Computed values

compound	space group	theory	energy of formation [eV per atom]
SrCaGa3Al	P3m1	DFT (r2SCAN)	-0.5
PtRb2P2	Cmcm	DFT-PBE	-0.5
MnOs2O6	R3	r2SCAN+U	-1.3
L21 GaTaNi2	-	DFT (r2SCAN)	-0.4
InRbBr2	R-3m	r2SCAN+rVV10	-1.3
Ga2Pd3Ba	Imma	DFT (r2SCAN)	-0.8
Ti2GeC MAX phase	P63/mmc	DFT (r2SCAN)	-0.9
perovskite calcium ferrate(IV)	Pnma	PBE+U	-2.2